HfTiN2 in R3m was studied in GGA-PBEsol, where its DOS within ~0.2 eV of EF equals 0.383 states/eV per atom, its mean Fermi velocity ⟨vF⟩ equals 4.792 10⁵ m/s, its direction-averaged Drude plasma frequency equals 4.525 eV, its Drude plasma frequency for light polarized in the basal plane equals 4.539 eV, its c-axis unscreened plasma energy equals 4.496 eV and its direction-averaged ρλ equals 12.72 10⁻¹⁶ Ω m². TaSF2 in P4/mmm (+1% isotropic strain within the (001) plane) was studied in r2SCAN meta-GGA, where its DOS within ~0.2 eV of EF equals 0.478 states/eV per atom and its mean Fermi velocity ⟨vF⟩ equals 4.927 10⁵ m/s. Within GGA-PBE, cubic antiperovskite MgCNi3 (-0.8% isotropic strain within the (001) plane) is found to have a DOS within ~0.2 eV of EF of 0.861 states/eV per atom. Within r2SCAN meta-GGA, RuB2 in Pmmn (+1.6% biaxial strain in the (001) plane) is found to have a DOS within ~0.2 eV of EF of 0.192 states/eV per atom, an energy relative to the unstrained structure of 8.702 meV atom⁻¹ and an average in-plane normal stress (+ tensile, − compressive) of 9.487 GPa.